Calculated properties

- TaNb2MoSe8 (Pmm2, no. 25), neutral vacant selenium site (Va_Se) (site 1 of 4), 24-atom cell, from the pure elements: rev-vdW-DF2 energy of formation 2.40 eV
- Pb2CdSe2Te (P-3m1), neutral H interstitial, 24-atom cell, from the pure elements: PBEsol energy of formation 1.18 eV
- LiInPb2O6 (R3, no. 146), neutral indium on the lead site (In_Pb) (site 2 of 2), 30-atom cell, from the pure elements: PBEsol energy of formation 0.05 eV
- Sb2Se (P-3m1, no. 164), neutral boron interstitial (B_i), 36-atom cell, Sb-rich: HSE06+D3(BJ) (remark: doubtful: it includes the strain energy of another functional's geometry) energy of formation 2.08 eV
- Ba2GaAsO (P-1, no. 2), neutral vacant gallium site (Va_Ga), 30-atom cell, from the pure elements: r2SCAN energy of formation 1.26 eV
- Ta4Mo2RuCo (R-3m, no. 166), neutral vacant tantalum site (Va_Ta) (next to 1 Co, 4 Mo and 3 Ru), 32-atom cell, from the pure elements: PET-OMat-S (machine-learned potential) energy of formation 3.24 eV
- InAl3PSb3 (Pmm2, no. 25), neutral vacant antimony site (Va_Sb) (site 2 of 3), 32-atom cell, from the pure elements: r2SCAN (remark: doubtful: the cell, or its vacuum, may be too small for this result) energy of formation 2.41 eV
- In3Al3As2Sb4 (Cm, no. 8), neutral vacant aluminum site (Va_Al) (next to 2 As and 2 Sb), 36-atom cell, from the pure elements: vdW-DF2 (remark: doubtful: it includes the strain energy of another functional's geometry) energy of formation 1.22 eV
- Mg3La4 (Cmmm, no. 65), neutral vacant magnesium site (Va_Mg) (site 1 of 2), 28-atom cell, Mg-rich: PBEsol energy of formation 0.99 eV
- In4Al2P5Sb (P1, no. 1), neutral native antimony interstitial (Sb_i), 48-atom cell, from the pure elements: PET-OMAD-S (machine-learned potential) energy of formation 3.20 eV
- TiVInC (P63mc), neutral Ti interstitial, 32-atom cell, from the pure elements: PBEsol energy of formation 5.46 eV
- ScAgZrS4 (Imma), neutral Zr vacancy, 28-atom cell, from the pure elements: LDA (remark: doubtful: it includes the strain energy of another functional's geometry) energy of formation 8.81 eV
- KLiMgO2 (C2/m, no. 12), neutral vacant magnesium site (Va_Mg), 30-atom cell, from the pure elements: HSE06 (remark: doubtful: it includes the strain energy of another functional's geometry) energy of formation 7.54 eV
- Sc5As4Se (Immm, no. 71), neutral vacant scandium site (Va_Sc) (site 1 of 3), 30-atom cell, from the pure elements: r2SCAN+D3(BJ) energy of formation 3.96 eV
- ZrTiGeSi3 (C222_1, no. 20), neutral zirconium on the germanium site (Zr_Ge), 36-atom cell, from the pure elements: r2SCAN energy of formation 0.86 eV
- HfNiAuAl (P-3m1, no. 164), neutral vacant gold site (Va_Au), 32-atom cell, from the pure elements: MACE-MPA-0 (machine-learned potential) energy of formation 1.56 eV